| Formula | Symmetry | System | Theory | Remark | Result |
|---|---|---|---|---|---|
| Tl2SnZn2Te4 | C2/m | - | SCAN+rVV10 | doubtful: it includes the strain energy of another functional's geometry | formation enthalpy -0.28 eV atom⁻¹ |
| TaRuGe | P-6m2 | - | PBEsol | - | K0 239 GPa |
| CoGe2 (cobalt digermanide) | Cmce, no. 64 | -0.75% biaxial strain parallel to (001) | WC | - | electronic density of states near the Fermi level (within about 0.4 eV) 0.437 states/eV per atom |
| ordered SnSe1.25S0.75 | Cm, no. 8 | - | PBEsol+D3(BJ) | doubtful: it includes the strain energy of another functional's geometry | enthalpy of mixing ΔH_mix from the Fd-3m end members SnS2 and SnSe2 2.453 meV/atom |
| CuKCl2 | R-3m, no. 166 | - | LDA | - | average volume per atom 32.1 Å³/atom |
| AgOsY2C | P4/mmm, no. 123 | - | MACE-MPA-0 (machine-learned potential) | - | lowest optical phonon frequency at Γ (imaginary shown as negative) 67.00 1/cm |
| SnIn4S7 | P-3m1 | - | mTASK | - | electron band mass 0.38 m0 |
| SrBaGe | F-43m, no. 216 | - | PET-OMat-S (machine-learned potential) | - | average volume per atom 41.0 Å³/atom |
| BaIrTe | P-6m2 | - | LDA | - | lowest optical phonon frequency at Γ (imaginary shown as negative) 65.08 1/cm |
| K2CoF2Br2 | C2/m | - | HISS | - | average volume per atom 23.0 Å³/atom |
| OsKCsO4 | I-4, no. 82 | - | r2SCAN | without LO-TO splitting | maximum zone-center phonon frequency (no LO-TO splitting) 895 1/cm |
| Al3TaCo2 | Cmmm, no. 65 | - | PET-OMat-S (machine-learned potential) | - | K0 146 GPa |